crystal & symmetry & functional & energy width ΔE of the transparent range above the lowest plasmon resonance [eV] & width of the hyperbolic energy window [eV] & chroma √(a*² + b*²) & L* & CIE a* & CIE b* \\
\hline
Ba$_{3}$Bi$_{4}$O$_{12}$ & Im-3m & r²SCAN+rVV10 & 0.29 & 0.00 & 11 & 35 & -5 & -10 \\
2H-tantalum disulphide & - & r2SCAN meta-GGA & 0.27 & 0.46 & 8 & 56 & 2 & -8 \\
Si3As2Se8 & Pccm & r2SCAN meta-GGA & 0.40 & 1.75 & 30 & 66 & 11 & 28 \\
CsBaBi$_{2}$O$_{6}$ & Fm-3m & r²SCAN+rVV10 & 0.15 & 0.00 & 11 & 37 & -2 & -11 \\